Calculated properties

Task: estimate the r2SCAN+rVV10 result for Sb₂TeSe₂(0001) on top of SrO(100).
Answer: ideal work of separation (W_sep) 0.34 J m⁻², minimum interfacial distance 3.50 Å and interface dipole potential step ΔV 0.48 eV

Task: estimate the r2SCAN+rVV10 result for Ag(111)/1L WSSe (Se side down).
Answer: unrelaxed work of separation W_sep 0.607 J m⁻², interlayer spacing at the contact 2.893 Å, work function Φ of the contact 4.617 eV and shift of the vacuum level caused by the 2D overlayer 0.117 eV

Task: estimate the r2SCAN result for PtSb in contact with ZnO(000-1).
Answer: interface energy 1.19 J m⁻²

Task: estimate the r2SCAN+rVV10 result for Ti₂AlC(0001) on top of ZnO(10-10) (remark: this method failed a lab check: work of separation).
Answer: ideal work of separation (W_sep) 3.59 J m⁻²

Q: What does r2SCAN+rVV10 with HSE06 band edges give for MgGeP₂(100) on top of InN(10-10)?
A: The VBO (MgGeP₂ relative to InN) is 0.89 eV and the CBO (MgGeP₂ relative to InN) is 2.30 eV.

Task: estimate the r2SCAN+rVV10 with HSE06 band edges result for Fm-3m TiC(100) on Ia-3 Sc2O3(100) (remark: this method failed a lab check: a barrier's change between two metals on one substrate).
Answer: n-SBH 3.05 eV and p-SBH 2.64 eV

Q: What does HSE06+SOC give for an In₀.₁₂₅Al₀.₅Ga₀.₃₇₅As/In₀.₃₇₅Ga₀.₆₂₅P heterostructure, strained to GaAs₀.₉₃₇₅Sb₀.₀₆₂₅ (001)?
A: The CBO (In₀.₃₇₅Ga₀.₆₂₅P relative to In₀.₁₂₅Al₀.₅Ga₀.₃₇₅As) is -0.118 eV, the VBO (In₀.₁₂₅Al₀.₅Ga₀.₃₇₅As relative to In₀.₃₇₅Ga₀.₆₂₅P) is 0.167 eV, the calculated energy gap of In₀.₁₂₅Al₀.₅Ga₀.₃₇₅As is 1.831 eV and the calculated energy gap of In₀.₃₇₅Ga₀.₆₂₅P is 1.881 eV.

Task: estimate the r2SCAN+rVV10 with HSE06 band edges result for Td-MoTe₂/1L ZrSe₂ (remark: this method failed a lab check: a barrier's change between two contacts, against spectra).
Answer: n-SBH 0.236 eV and p-SBH 0.806 eV

Task: estimate the r2SCAN result for the largely disordered V₃Lu/a-Al₂O₃ interface, with 7 O/nm² at the interface (remark: a learned potential made the glass; this method failed its lab check).
Answer: metal gate effective work function 2.985 eV

Task: estimate the r2SCAN+rVV10 result for Fm-3m RbCl(110) on I-42d CuAlS2(110).
Answer: ideal work of separation (W_sep) 0.47 J m⁻², minimum interfacial distance 2.20 Å and interface dipole potential step ΔV -1.56 eV

Task: estimate the r2SCAN with HSE06 band edges result for NiSi in contact with 4H-SiC(0001) (remark: this method failed its lab check).
Answer: n-SBH 1.35 eV and p-SBH 1.79 eV

Q: What does r2SCAN+rVV10 with HSE06 band edges give for ZnO(11-20) on top of Na₃As(0001)?
A: The VBO (ZnO relative to Na₃As) is -2.36 eV and the CBO (ZnO relative to Na₃As) is -0.56 eV.